DFT results

compound; symmetry; system; theory; average outward displacement of the defect's nearest neighbors [angstrom]; max. displacement of host atoms [angstrom]
tetragonal NbN; #109; neutral Va_Nb defect, calculated in a cell of 36 atoms; PBE; 0.113; 0.118
tetragonal BeCdSi2P4; #82; neutral Va_Be defect, calculated in a cell of 32 atoms; PBE; -0.064; 0.079
MgCd4Se5; Cm; neutral Se vacancy (site 3 of 5), 30-atom cell; PBE; -0.320; 0.679
orthorhombic Zr3HfO8; #25; neutral Va_Zr defect (site 1 of 2), calculated in a cell of 24 atoms; r2SCAN; 0.212; 0.277
orthorhombic CdP2; -; neutral Va_Cd defect, calculated in a cell of 24 atoms; r2SCAN; -0.058; 0.176
cubic YB6; #221; neutral Va_B defect, calculated in a cell of 28 atoms; r2SCAN; -0.059; 0.106
trigonal VW2NbS8; #156; neutral S_W defect (site 2 of 2), calculated in a cell of 36 atoms; PBE+D3(BJ); 0.058; 0.103
trigonal InGa2As3; #156; neutral In_Ga defect (site 2 of 2), calculated in a cell of 24 atoms; PBE; 0.110; 0.144